Simulation summary

Bi2Te3(0001) on cubic LaAlO3(110) | r2SCAN+rVV10 | ideal work of separation 0.37 J/m² | shortest interatomic distance across the interface 3.21 Å | interface dipole barrier 0.00 eV
P63/mmc PdTe(10-10) on Fm-3m CrN(100) | r2SCAN+rVV10 (remark: this method failed a lab check: work of separation) | ideal work of separation 0.78 J/m²
I41/amd TaBO4(110) on P42/mnm MgH2(101) | r2SCAN+rVV10 | ideal work of separation 2.12 J/m² | shortest interatomic distance across the interface 1.80 Å | interface dipole barrier 1.78 eV
P63/mmc Ti2GaN(0001) on P63/mmc VP(10-10) | r2SCAN+rVV10 | ideal work of separation 3.88 J/m² | shortest interatomic distance across the interface 2.27 Å | Φ(film) − Φ(substrate) -0.01 eV